compound	space group	case	method	remark	result
MnAuCs2Br6	I4/mmm	neutral native Au interstitial, 30-atom simulation cell	DFT (PBEsol)	-	total spin magnetic moment of the cell 13 Bohr magnetons; highest spin magnetic moment among all atomic sites 4.022 Bohr magnetons
BaH5O3Cl	P4/nmm	Y-on-Ba substitution, site fraction 1/4	rVV10	doubtful	total spin magnetic moment of the cell 0.374 Bohr magnetons; highest spin magnetic moment among all atomic sites 0.146 Bohr magnetons
2H-tungsten telluride	-	Ti-on-W substitution, 12.5% Ti-doped	r2SCAN meta-GGA	doubtful: the moment doesn't fit the electron count, so bands are partly filled on this k-mesh	total spin magnetic moment of the cell 1.444 Bohr magnetons; highest spin magnetic moment among all atomic sites 0.285 Bohr magnetons
In4NAs3	P21	Sn-on-In substitution (site 2 of 4), site fraction 1/16	AM05	doubtful: the moment doesn't fit the electron count, so bands are partly filled on this k-mesh	total spin magnetic moment of the cell 0.740 Bohr magnetons; highest spin magnetic moment among all atomic sites 0.095 Bohr magnetons
ordered InCl0.25I0.75	Cmmm	Cd-on-In substitution (next to 1 Cl and 5 I), site fraction 1/16	DFT (PBEsol)	doubtful	total spin magnetic moment of the cell 0.333 Bohr magnetons; highest spin magnetic moment among all atomic sites 0.107 Bohr magnetons
RbCuO2	C2/c	Ba substituting for Rb, 1 in 8	r2SCAN meta-GGA	-	total spin magnetic moment of the cell 1 Bohr magnetons; highest spin magnetic moment among all atomic sites 0.285 Bohr magnetons
Ba2SH2	P-3m1	Sb-on-S substitution, site fraction 1/6	r2SCAN50	-	total spin magnetic moment of the cell 1 Bohr magnetons; highest spin magnetic moment among all atomic sites 0.517 Bohr magnetons
SnTiS4	P3m1	neutral vacant Sn site (site 2 of 2), 36-atom simulation cell	PBEsol+SOC	doubtful: the moment doesn't fit the electron count, so bands are partly filled on this k-mesh	total spin magnetic moment of the cell 0.749 Bohr magnetons; highest spin magnetic moment among all atomic sites 0.062 Bohr magnetons; maximum on-site orbital magnetic moment (absolute value) 0.000 Bohr magnetons
VTe2H	R3m	neutral H vacancy, 28-atom cell	DFT-LDA	-	total spin magnetic moment of the cell 0.992 Bohr magnetons; highest spin magnetic moment among all atomic sites 0.275 Bohr magnetons
Cu2NaK3As2	Pm	neutral native As interstitial, 32-atom simulation cell	AM05	doubtful: the moment doesn't fit the electron count, so bands are partly filled on this k-mesh	total spin magnetic moment of the cell 0.509 Bohr magnetons; highest spin magnetic moment among all atomic sites 0.076 Bohr magnetons
Ta4SrO11	P6322	Mn-on-Ta substitution (site 2 of 2), site fraction 1/8	r2SCAN meta-GGA	-	total spin magnetic moment of the cell 2 Bohr magnetons; highest spin magnetic moment among all atomic sites 1.961 Bohr magnetons
MgV2ZrO6	R3	Ti substituting for V (site 1 of 2), 1 in 8	r2SCAN meta-GGA	-	total spin magnetic moment of the cell 15 Bohr magnetons; highest spin magnetic moment among all atomic sites 1.918 Bohr magnetons
BiAlCd2O6	R3	Ag-on-Cd substitution (site 2 of 2), site fraction 1/8	r2SCAN meta-GGA	-	total spin magnetic moment of the cell 1 Bohr magnetons; highest spin magnetic moment among all atomic sites 0.413 Bohr magnetons
In7PAs4Sb2	R3m	neutral In vacancy (site 3 of 7), 42-atom cell	BEEF-vdW	doubtful	total spin magnetic moment of the cell 0.014 Bohr magnetons; highest spin magnetic moment among all atomic sites 0.001 Bohr magnetons
copper(II) molybdate-III	-	Cl-on-O substitution (next to 1 Cu and 2 Mo), 6.25% Cl-doped	r2SCAN meta-GGA	not the ground state	total spin magnetic moment of the cell 3 Bohr magnetons; highest spin magnetic moment among all atomic sites 0.608 Bohr magnetons
InNaK2Sb2	Cmce	Pb-on-In substitution, site fraction 1/4	LAK	doubtful	total spin magnetic moment of the cell 1 Bohr magnetons
BiSrO3	R3	neutral vacant Sr site (site 1 of 2), 30-atom simulation cell	rSCAN	doubtful	total spin magnetic moment of the cell 0.252 Bohr magnetons; highest spin magnetic moment among all atomic sites 0.032 Bohr magnetons
M-YTaO4	C2/c	Br substituting for O (3-fold site), 1 in 16	rev-vdW-DF2	-	total spin magnetic moment of the cell 1 Bohr magnetons
SrAl4O7	C2/c	Na substituting for Al (site 1 of 2), 1 in 8	PBEsol+SOC	-	total spin magnetic moment of the cell 2 Bohr magnetons; highest spin magnetic moment among all atomic sites 0.556 Bohr magnetons; maximum on-site orbital magnetic moment (absolute value) 0.006 Bohr magnetons
In4Te2SeS	R3m	Bi-on-Te substitution (site 1 of 2), site fraction 1/8	optB86b-vdW	doubtful: the moment doesn't fit the electron count, so bands are partly filled on this k-mesh	total spin magnetic moment of the cell 0.529 Bohr magnetons; highest spin magnetic moment among all atomic sites 0.188 Bohr magnetons
SnZnCdSe4	I-4	Sb-on-Sn substitution, site fraction 1/5	rev-vdW-DF2	doubtful: the moment doesn't fit the electron count, so bands are partly filled on this k-mesh	total spin magnetic moment of the cell 0.738 Bohr magnetons; highest spin magnetic moment among all atomic sites 0.088 Bohr magnetons
KGaSe2	C2/c	As substituting for Se, 1 in 16	DFT-LDA	-	total spin magnetic moment of the cell 1 Bohr magnetons; highest spin magnetic moment among all atomic sites 0.266 Bohr magnetons
SiP2O7	P21/c	In substituting for Si, 1 in 4	r2SCAN+D3(BJ)	-	total spin magnetic moment of the cell 1 Bohr magnetons; highest spin magnetic moment among all atomic sites 0.110 Bohr magnetons
Ga2Mg3GeO8	Cm	neutral Mg-on-Ga antisite defect (site 2 of 2), 28-atom simulation cell	r2SCAN+rVV10	-	total spin magnetic moment of the cell 1 Bohr magnetons; highest spin magnetic moment among all atomic sites 0.482 Bohr magnetons
Ba2FeNbO6 (BFN)	Fm-3m	neutral vacant Fe site, 40-atom simulation cell	r2SCAN meta-GGA	not the ground state; doubtful: the moment doesn't fit the electron count, so bands are partly filled on this k-mesh	total spin magnetic moment of the cell 13.72 Bohr magnetons; highest spin magnetic moment among all atomic sites 3.680 Bohr magnetons
V2HfBaO8	P-3m1	N-on-O substitution (3-fold site), 12.5% N-doped	WC	-	total spin magnetic moment of the cell 1 Bohr magnetons; highest spin magnetic moment among all atomic sites 0.473 Bohr magnetons
Ba2ZrTiO6	P4mm	neutral O vacancy (next to 1 Ti and 1 Zr), 30-atom cell	DD-PBE0	doubtful	total spin magnetic moment of the cell 2 Bohr magnetons
InCaO2Cl	C2/m	neutral vacant In site, 30-atom simulation cell	PBEsol+SOC	-	total spin magnetic moment of the cell 2.998 Bohr magnetons; highest spin magnetic moment among all atomic sites 0.645 Bohr magnetons; maximum on-site orbital magnetic moment (absolute value) 0.007 Bohr magnetons
Zr2Br5Cl	Amm2	Ti substituting for Zr, 1 in 8	r2SCAN+D3(BJ)	-	total spin magnetic moment of the cell 1.947 Bohr magnetons; highest spin magnetic moment among all atomic sites 1.295 Bohr magnetons
cinnabar CdTe	P3121	Ni substituting for Cd, 16.7% Ni	optB88-vdW	doubtful: the moment doesn't fit the electron count, so bands are partly filled on this k-mesh	total spin magnetic moment of the cell 0.657 Bohr magnetons; highest spin magnetic moment among all atomic sites 0.403 Bohr magnetons
Cd3PCl3	Pm	Li-on-Cd substitution (site 2 of 3), site fraction 1/12	AM05	doubtful	total spin magnetic moment of the cell 0.333 Bohr magnetons; highest spin magnetic moment among all atomic sites 0.100 Bohr magnetons
CdCsN3O6	R3	neutral vacant N site, 33-atom simulation cell	r2SCAN meta-GGA	-	total spin magnetic moment of the cell 1 Bohr magnetons; highest spin magnetic moment among all atomic sites 0.377 Bohr magnetons